First-principles data

Compound	Case	Theory	Remark	Molecular adsorption energy, E(surface + molecule) − E(surface) − E(molecule) [eV]
methylated amorphous SiO2 (a model of SiOCH), with 2.8 Si-CH3 and 1.4 OH per nm², carrying the product of O-H* + Mo(NtBu)2(NMe2)2 → O-Mo(NtBu)2(NMe2)* + HNMe2	H2 adsorbed, 1.45 nm² supercell	r2SCAN+rVV10	not checked against measurements; one patch of a glass that a learned potential made; the reference surface relaxed to a lower form; the slab may have a lower form	-0.07